Relaxed structures from a DFT study of a free-standing 1.05 nm thick (11-20) film of Pd2Al3 (P-3m1); 5 atomic layers

They can include metastable forms, forms that only their symmetry keeps from distorting, and reference structures, such as a clean host or a free molecule. Many lattices were held, and may come from another functional.

A film (15 Al and 10 Pd atoms), relaxed in PBEsol:
25
Lattice="5.1589 0 0 0 7.3065 0 0 0 23.4" pbc="T T F"
Al 0 0 7.475
Pd 0.783 2.422 7.564
Al 3.337 2.504 7.563
Al 1.822 4.803 7.563
Pd 4.376 4.885 7.564
Al 1.825 1.22 9.562
Pd 4.344 1.2 9.646
Al 0 3.653 9.596
Pd 0.815 6.106 9.646
Al 3.334 6.087 9.562
Al 0 0 11.7
Pd 0.807 2.444 11.7
Al 3.317 2.436 11.7
Al 1.842 4.87 11.7
Pd 4.352 4.863 11.7
Al 1.825 1.22 13.838
Pd 4.344 1.2 13.754
Al 0 3.653 13.804
Pd 0.815 6.106 13.754
Al 3.334 6.087 13.838
Pd 0.783 2.422 15.836
Al 3.337 2.504 15.837
Al 1.822 4.803 15.837
Pd 4.376 4.885 15.836
Al 0 0 15.925

A film (15 Al and 10 Pd atoms), relaxed in r2SCAN:
25
Lattice="5.1589 0 0 0 7.3065 0 0 0 23.4" pbc="T T F"
Al 0 0 7.464
Pd 0.788 2.416 7.54
Al 3.339 2.502 7.541
Al 1.82 4.805 7.541
Pd 4.371 4.89 7.54
Al 1.821 1.224 9.549
Al 3.338 6.082 9.549
Pd 4.335 1.202 9.642
Al 0 3.653 9.578
Pd 0.824 6.105 9.642
Al 0 0 11.7
Pd 0.817 2.448 11.7
Al 3.318 2.434 11.7
Al 1.841 4.872 11.7
Pd 4.341 4.859 11.7
Pd 4.335 1.202 13.758
Al 0 3.653 13.822
Pd 0.824 6.105 13.758
Al 1.821 1.224 13.851
Al 3.338 6.082 13.851
Al 0 0 15.936
Pd 0.788 2.416 15.86
Al 3.339 2.502 15.859
Al 1.82 4.805 15.859
Pd 4.371 4.89 15.86
